Calculated properties

The reaction N-Ta(NMe2)4* + N → N-Ta(NMe2)3(NMeCH2)* + NH (hydrogen abstraction by a radical; following N-H* + Ta(NMe2)5 → N-Ta(NMe2)4* + HNMe2; the grafted Ta is bonded to one N of the surface) on θ-TaN(0001), with a full layer of NH in the places of the next N (0.89 nm² cell) was studied in r²SCAN+rVV10, where its transition-state interatomic distance of the N–H bond made in the reaction equals 1.28 Å, its d(C–H) at the TS (bond cleaved) equals 1.39 Å and its lower bound on ν_imag at the transition state equals 1425 1/cm.